Computed values

- adsorbate-free Co(0001), surface Co atom (bonded to 2 H and 9 Co; 0.1 Å above the adsorbate-free surface's top heavy atom) beside reacted H2Se (split into Se (on Co) and 2 × H (on Co)), θ = 1.19 nm⁻²: PBEsol ΔSCF on r2SCAN+rVV10 geometries (remark: its lab check passed, but had no case like this; other products may be lower; about the mean of a spin-split line) ΔBE(Co 2p3/2) vs. the substrate peak -0.18 eV
- fluorinated ZnO(101̄0) (wurtzite) with F at 11.9 per nm², surface O atom (bonded to H and 3 Zn; donating an H bond to Br; 1.8 Å below the adsorbate-free surface's top heavy atom) beside reacted HBr (split into Br (on Zn) and H (on O)), θ = 0.75 nm⁻²: r2SCAN on r2SCAN+rVV10 geometries (remark: the surface is metastable, as it has a lower form; other products may be lower) O Bader charge (ground state) -1.31 e, Bader charge of O with the core hole (hole charge included) -0.90 e